formula & space group & theory & result \\
\hline
BiXeF9 & No. 2 & r2SCAN+rVV10 shifted to the HSE06 gap & 589 nm refractive index along an indicatrix axis inclined at 16° to b 1.59; refractive index at 589 nm at 23° to the c axis 1.80; refractive index at 589 nm for light polarized at 16° to a 1.83 \\
C5H4O3 & P212121 & r2SCAN+rVV10 shifted to the HSE06 gap & na(589 nm) 1.71; index of refraction for b-polarized light (589 nm) 1.64; refractive index nc at 589 nm 1.73 \\
SrCuS2O8 & No. 2 & r2SCAN shifted to the HSE06 gap & 589 nm refractive index along an indicatrix axis inclined at 52° to b 1.64; refractive index at 589 nm at 32° to the c axis 1.71; refractive index at 589 nm for light polarized at 10° to a 1.73 \\
VMnKBr6 & No. 15 & r2SCAN+U+rVV10 shifted to the HSE06 gap & refractive index at 589 nm at 13° to the c axis 1.91; index of refraction for b-polarized light (589 nm) 1.98; refractive index at 589 nm for light polarized at 14° to a 2.00 \\
Pd(AsF6)Br & P1 & r2SCAN+rVV10 shifted to the HSE06 gap & na(589 nm) 0.64; 589 nm refractive index along an indicatrix axis inclined at 24° to b 1.65; refractive index at 589 nm at 32° to the c axis 1.75 \\
KUBr6 & C2/m & r2SCAN+rVV10 shifted to the HSE06 gap & refractive index at 589 nm at 33° to the c axis 1.99; index of refraction for b-polarized light (589 nm) 2.00; refractive index at 589 nm for light polarized at 47° to a 2.02 \\
C36H34CoN2O6 & No. 2 & r2SCAN+rVV10 shifted to the HSE06 gap & 589 nm refractive index along an indicatrix axis inclined at 26° to b 1.63; refractive index at 589 nm at 53° to the c axis 1.88; refractive index at 589 nm at 38° to the c axis 2.04 \\
SnCaI & No. 166 & r2SCAN+rVV10 shifted to the HSE06 gap & refractive index for 589 nm light polarised normal to the c axis 4.20; refractive index nc at 589 nm 3.13 \\
C8H18ClLiN2O4 & No. 43 & r2SCAN+rVV10 shifted to the HSE06 gap & na(589 nm) 1.58; index of refraction for b-polarized light (589 nm) 1.58; refractive index nc at 589 nm 1.55 \\
PbCaSr2Br8 & No. 10 & r2SCAN shifted to the HSE06 gap + SOC & refractive index at 589 nm for light polarized at 43° to a 1.89; refractive index at 589 nm at 43° to the c axis 1.92; index of refraction for b-polarized light (589 nm) 1.96 \\
KInTe2 & I4/mcm & r2SCAN+rVV10 shifted to the HSE06 gap & refractive index for 589 nm light polarised normal to the c axis 2.86; refractive index nc at 589 nm 3.23 \\
BePo & P63mc & r2SCAN+rVV10 shifted to the HSE06 gap & refractive index for 589 nm light polarised normal to the c axis 3.08; refractive index nc at 589 nm 3.12 \\